We ran rev-vdW-DF2 on the band of the N-C stretch of CH2 bonded to C and N (mixed with the N-C stretch of CH3 bonded to N; the higher in wavenumber of 2 such; one mode per cell) at the reacting site before the step (O)2Hf(NEtMe)2* + H2O → (O)2Hf(NEtMe)(OH)* + HNEtMe (earlier: Hf(NEtMe)4 binds at O-H and loses NEtMe as HNEtMe, then the grafted group loses NEtMe as HNEtMe to another O-H) on amorphous SiO2 with 4.1 OH per nm² (1.5 nm² cell) (remark: such values missed their lab check in r2SCAN+rVV10; one small patch, and a learned potential made the glass) and found that its harmonic wavenumber is 1134 cm-1.